Relaxed structures from a DFT study of the gas-phase ligand exchange WO2Cl2 + In(CH3)3 → WO2(CH3)Cl + In(CH3)2Cl

They can include metastable forms and fragments. Learned potentials proposed many of the starting structures.

The products' complex (3 C, 2 Cl, 9 H, 1 In, 2 O and 1 W atoms, singlet), relaxed in ωB97X-D3(BJ):
18
pbc="F F F"
W 0.113 0.668 -1.537
Cl -1.236 2.225 -2.597
Cl -2.163 -0.112 -0.628
O 0.452 -0.752 -2.378
O 0.652 0.518 0.122
In -0.659 -0.854 1.313
C -1.272 0.41 2.891
H -1.376 1.431 2.495
H -2.243 0.087 3.295
H -0.535 0.415 3.707
C 1.743 1.847 -2.189
H 1.706 2.836 -1.707
H 1.722 1.978 -3.28
H 2.676 1.337 -1.901
C 0.018 -2.757 0.691
H 0.817 -3.136 1.344
H -0.814 -3.476 0.695
H 0.401 -2.667 -0.336

An intermediate (3 C, 2 Cl, 9 H, 1 In, 2 O and 1 W atoms, singlet), relaxed in ωB97X-D3(BJ):
18
pbc="F F F"
W -0.597 2.018 -0.144
Cl -0.675 1.867 2.182
Cl -1.294 1.657 -2.332
O -1.004 3.668 -0.157
O 1.092 1.557 -0.329
In 0.964 -0.632 -0.025
C 0.833 -1.429 -1.973
H 0.324 -2.403 -1.965
H 0.278 -0.726 -2.607
H 1.845 -1.564 -2.384
C 1.481 -0.911 1.999
H 2.163 -1.764 2.121
H 0.573 -1.084 2.592
H 1.961 0.008 2.364
C -1.769 0.145 0.119
H -2.789 0.534 0.283
H -1.832 -0.499 -0.771
H -1.553 -0.442 1.027
